Simulation summary

DFT (PBEsol) run on BiSb3O8 (C2, No. 5), biaxially strained by +1% in the (001) plane finished: εs = 23.3
r2SCAN meta-GGA run on MgTiAuAg (F-43m, No. 216) finished: electron-phonon coupling parameter = 0.324, electron mean free path λ (300 K) = 5.407 nm
HSE06 hybrid DFT run on Rb2K2BeAsP (R3m, No. 160) finished: formation energy per atom = -0.44 eV atom⁻¹
HSE06+BSE run on HP1-SiS2 finished: binding energy of the lowest zero-momentum exciton = 0.681 eV, n at 589 nm including e–h interaction = 2.320
SCAN+rVV10 run on MnCo3Ga4 (P4/mmm, No. 123) finished: atomic volume = 12.0 Å^3/atom
DFT (PBEsol) run on Cd5S4Se (R3m, No. 160), under 2 GPa finished: atomic volume = 24.6 Å^3/atom
MACE-MPA-0 (machine-learned potential) run on BaHOI (P6_3mc, No. 186) finished: atomic volume = 27.0 Å^3/atom
DFT (PBEsol) run on AgNi2Si (I4/mcm, No. 140) finished: density of states within about 0.4 eV of the Fermi energy = 0.505 states/eV per atom